Q: What does HSE06 ΔSCF on r2SCAN+rVV10 geometries give for a surface O atom (bonded to 3 Hf, and to Hf of the adsorbate; 1.0 Å below the adsorbate-free surface's top heavy atom) beside the adsorbed product of the step O-H* + O-Hf(NEtMe)3* → (O)2Hf(NEtMe)2* + HNEtMe (earlier: Hf(NEtMe)4 binds at O-H and loses NEtMe as HNEtMe) on hydroxylated monoclinic HfO2(-111), with 2.3 terminal OH and 2.3 bridging OH per nm² (coverage 0.76 per nm²) (remark: its lab check passed, but had no case like this; the product may have lower forms)?
A: The O 1s BE (vs. E_vac of the adsorbate-free surface, one-point calibration to experiment) is 535.28 eV and the XPS chemical shift of O 1s from the substrate component is 0.08 eV.

Task: estimate the PBEsol ΔSCF on r2SCAN+rVV10 geometries result for an O atom (bonded to Mo; accepting an H bond from O) of intact adsorbed MoOCl4 on hydroxylated α-Al2O3(0001) termination with 15.3 μ-OH/nm² (coverage 0.73 × 10¹⁴ cm⁻²) (remark: its lab check passed, but had no case like this; a bond of the surface opens; less sure, as electrons probably drifted into a level that the hole pulls down).
Answer: O 1s BE (vs. E_vac of the adsorbate-free surface, one-point calibration to experiment) 535.71 eV and XPS chemical shift of O 1s from the substrate component 1.37 eV